DFT results

## gas-phase reaction V(NtBu)(OEt)3 → V(NtBu)(OEt)2 + OEt
PBE0-D3(BJ) results
V-O bond length to the leaving ligand in the reactant: 1.767 Å
total bond order to the leaving ligand (Wiberg-Mayer analysis): 0.91
relaxed stretching force constant of the bond being broken: 377 N/m
net charge on the dissociating ligand in the undissociated reactant from Bader analysis: -0.53 e
vertical electronic dissociation energy (unrelaxed fragments): 390 kJ mol⁻¹